First-principles data

| Crystal | Symmetry | Case | Method | Result |
|---|---|---|---|---|
| Ni6IrZn3Ga2 (001) | P1 | sites: 1 | RPA, on RPBE's structures | RPA adsorption energy of C 2.27 eV |
| Pd6In2B | Fm-3m | (111) surface, sites: 1 | RPA, on RPBE's structures | RPA adsorption energy of C 3.77 eV; CH3 adsorption energy (RPA) 0.48 eV; atomic carbon adsorption energy minus CH3 adsorption energy within the random-phase approximation (RPA) 3.29 eV |